DFT results

When the complex formed by N on the O site and Nb on the Zr site in m-zirconia (charge -1, spin 1/2, on the O site with 4 Zr at a mean 2.21 Å, about C1 symmetry, nucleus: Zr with 6 O at 2.07 to 2.31 Å and 1 N at 2.19 Å, 3.34 Å from the atom with the most spin) is calculated with DD-PBE0 on HSE06 geometries (remark: not checked against measurements), the e²qQ/h (⁹¹Zr) is 32.1 MHz.